{"formula": "amorphous HfO2 with 6.7 OH per nm²", "case": "reaction MoCl5 → MoCl4* + Cl*, 1.19 nm² cell, gas at 10 Pa", "xc": "transition-state theory on HSE06-D3(BJ)//r2SCAN+rVV10", "remark": "r2SCAN+rVV10 missed its lab check on sticking probabilities; one patch of a glass that a learned potential made; other bonds change too", "log10 of the backward rate constant (s⁻¹) at 250 °C": 1.1, "log10 of the reaction probability at 250 °C": 0.0}
{"formula": "clean (0001) facet of Ru", "case": "reaction Hf(NMe2)4 → C8H23HfN4* + H* (by C-H scission; Hf(NMe2)4 = tetrakis(dimethylamido)hafnium) at a full inhibitor layer of butanal (bound by butanal → C4H7O* + ½ H2; 3.8 per nm²), 1.57 nm² supercell, gas pressure 10 Pa", "xc": "transition-state theory on optB88-vdW//r2SCAN+rVV10", "remark": "not checked against measurements; a product has no bond to the surface, and might desorb; with estimated vibrations", "log10 of the backward rate constant (s⁻¹) at 250 °C": 7.9}
{"formula": "bare Mo(110)", "case": "reaction C2H5S* → C2H5* + S* at a full inhibitor layer of diethyl sulfide (bound by Et2S → C2H5S* + C2H5*; 2.6 per nm²), 1.54 nm² cell", "xc": "transition-state theory on rev-vdW-DF2//r2SCAN+rVV10", "remark": "r2SCAN+rVV10 missed its lab check on layers' densities and losses; other bonds change too; the products may lie far above their lowest places; the reference surface relaxed to a lower form", "log10 of the backward rate constant (s⁻¹) at 250 °C": 5.0}
{"formula": "bare TiN(100)", "case": "reaction Ru(chd)(CO)3 → C9H7O3Ru* + H* (by C-H scission, on the surface's metal atoms; Ru(chd)(CO)3 = tricarbonyl(1,3-cyclohexadiene)ruthenium) at a full inhibitor layer of butanal (bound by butanal → C4H7O* + ½ H2; 5.6 per nm²), less one molecule per cell,, 1.78 nm² cell, gas at 10 Pa", "xc": "transition-state theory on rev-vdW-DF2//r2SCAN+rVV10", "remark": "not checked against measurements; a product has no bond to the surface, and might desorb; its electronic state is in doubt; with estimated vibrations", "log10 of the backward rate constant (s⁻¹) at 250 °C": 10.4}